r2SCAN+rVV10 with HSE06 band edges run on monoclinic Al2O3(100)/LiF(100) interface finished: band offset VBM(film) − VBM(substrate) = 2.68 eV, band offset CBM(film) − CBM(substrate) = -2.54 eV
r2SCAN+rVV10 with HSE06 band edges run on NaCl(100)/AgAlS2(101) interface, lattice match 2 finished: band offset VBM(film) − VBM(substrate) = -2.30 eV, band offset CBM(film) − CBM(substrate) = 1.19 eV
r2SCAN+rVV10 run on TiN(100) deposited on NaF(100) finished: shortest nearest-neighbor distance across the interface = 2.43 angstrom, interface dipole potential = 1.12 eV
r2SCAN+rVV10 run on Fm-3m CaS(100) on Amm2 BaTiO3(100) finished: interface separation energy = 1.78 J/m², shortest nearest-neighbor distance across the interface = 2.43 angstrom, interface dipole potential = -0.248 eV
r²SCAN run on Sc3GaO (Pm-3m) finished: crystallographic density D_x = 4.49 g/cm3, formation energy ΔE_cp relative to the most competing phases = -27 meV/atom, atomisation energy per atom = 5.19 eV/atom, total density of states (TDOS) at E_F = 0.58 per eV per atom
r2SCAN+rVV10 run on P-3m1 Ag2F(01-11) on Fd-3m C(110) finished: shortest nearest-neighbor distance across the interface = 2.27 angstrom
r2SCAN+rVV10 run on InGaO3(0001) deposited on BiO2(100) finished: interface separation energy = 1.13 J/m², shortest nearest-neighbor distance across the interface = 1.84 angstrom, interface dipole potential = 1.20 eV
r²SCAN run on AuGa2/CdSe(0001) stack finished: interfacial energy = 0.277 J/m²
r2SCAN+rVV10 with HSE06 band edges run on AlO2H(100)/monoclinic Al2O3(100) interface finished: band offset VBM(film) − VBM(substrate) = -1.07 eV, band offset CBM(film) − CBM(substrate) = 0.147 eV
r2SCAN+rVV10 with HSE06 band edges run on BaF2(110)/BaZnOS(110) interface finished: band offset VBM(film) − VBM(substrate) = -4.27 eV, band offset CBM(film) − CBM(substrate) = 1.19 eV
r2SCAN+rVV10 run on V2AlC(0001) deposited on TiO2(101) [I4_1/amd] (remark: this method failed a lab check: work of separation) finished: interface separation energy = 2.54 J/m²
r²SCAN run on TiNiAl (Cmcm) finished: average volume per atom = 13.8 Å3/atom
r2SCAN with HSE06 band edges run on AlSr/HfSiO4 interface (remark: a learned potential made the glass; doubtful) finished: hole Schottky barrier = 5.10 eV
r2SCAN+rVV10 run on SrTiO3(100) deposited on Si(100), lattice match 4 finished: shortest nearest-neighbor distance across the interface = 1.70 angstrom, interface dipole potential = -1.10 eV
r²SCAN run on Mn3Co4Al (No. 229) finished: average volume per atom = 11.4 Å3/atom
HSE06 with r2SCAN's spin-orbit shift run on MoO3/ZnPS3 bilayer (remark: unreliable, as it has next to no gap) finished: theoretical band gap E_g of the bottom layer = 3.43 eV, theoretical band gap E_g of the top layer = 3.04 eV
HSE06 + SOC run on Ge0.875Sn0.125/Si0.875Sn0.125 heterojunction, (110) orientation, at the in-plane lattice constant of Ge0.9Sn0.1 finished: band offset CBM(second layer) − CBM(first layer) = -0.0958 eV, band offset VBM(first layer) − VBM(second layer) = 0.477 eV, theoretical band gap E_g of the first layer = 0.295 eV, theoretical band gap E_g of the second layer = 0.677 eV
r2SCAN+rVV10 with HSE06 band edges run on CaO(100) contacted by Ti5Se4(110) (remark: this method failed a lab check: a barrier's change between two metals on one substrate) finished: electron Schottky barrier = 0.952 eV, hole Schottky barrier = 4.36 eV
r2SCAN+rVV10 run on MgS(100) deposited on InF3(10-11), lattice match 2 finished: interface separation energy = 1.01 J/m², shortest nearest-neighbor distance across the interface = 1.91 angstrom, interface dipole potential = -3.09 eV
r2SCAN+rVV10 run on SiSe2(110) deposited on Bi2OS2(001) finished: interface separation energy = 0.211 J/m², shortest nearest-neighbor distance across the interface = 3.54 angstrom, interface dipole potential = -0.152 eV
r2SCAN+rVV10 run on CaO(100) deposited on Mg2PN3(100) finished: interface separation energy = 0.708 J/m², shortest nearest-neighbor distance across the interface = 2.15 angstrom, interface dipole potential = -0.752 eV
r2SCAN+rVV10 run on NiSi2(111) deposited on NaH(100) finished: shortest nearest-neighbor distance across the interface = 1.62 angstrom, interface dipole potential = 3.27 eV
r2SCAN+rVV10 run on NaSc26Bi13 (No. 139) (remark: the magnetic order is undecided) finished: largest atom-resolved magnetic moment = 0.70 Bohr magnetons, saturation magnetic polarisation J_s = 0.12 T, modulus of the electron spin polarization P(E_F) = 20 %, energy of the lowest non-ferromagnetic order relative to the ferromagnetic state = 0.0 meV per magnetic atom
r2SCAN+rVV10 run on Pnnm RuP2(101) on Pm-3m KZnF3(100) finished: interface separation energy = 0.812 J/m², shortest nearest-neighbor distance across the interface = 1.85 angstrom, interface dipole potential = 0.781 eV
r2SCAN+rVV10 with HSE06 band edges run on MnF2(101)/NiF2(100) interface finished: band offset VBM(film) − VBM(substrate) = 1.20 eV, band offset CBM(film) − CBM(substrate) = 0.0314 eV
r2SCAN+rVV10 run on Im-3m Na(100) on Fm-3m NaI(100) finished: shortest nearest-neighbor distance across the interface = 3.25 angstrom, interface dipole potential = 0.392 eV
r²SCAN run on copper containing dissolved tellurium finished: stacking-fault energy slope = -9.82 mJ/m² per at.%, SFE of the solute-free matrix = 51.1 mJ/m², solute misfit volume = 13.4 Å^3
r2SCAN+rVV10 run on I41/amd YSi2(001) on Fm-3m CaO(100) finished: shortest nearest-neighbor distance across the interface = 1.78 angstrom, interface dipole potential = 3.53 eV
r²SCAN run on V5B6 (No. 65), partner: Cu(111), face: (0 1 0) finished: r²SCAN adhesion energy per unit area on copper (111) = 3.27 J/m², wetting ratio with the copper (111) surface calculated using the r²SCAN meta-GGA = 1.04
r²SCAN run on Ru on Si(111) finished: interfacial energy = -0.343 J/m²
r2SCAN+rVV10 run on F-43m ZnS(110) on Pnma LaGaO3(001) finished: interface separation energy = 1.25 J/m², shortest nearest-neighbor distance across the interface = 2.01 angstrom, interface dipole potential = 1.16 eV
r2SCAN+rVV10 run on SrWO4(001) deposited on Bi2MoO6(100) finished: interface separation energy = 1.20 J/m², shortest nearest-neighbor distance across the interface = 2.43 angstrom, interface dipole potential = -0.524 eV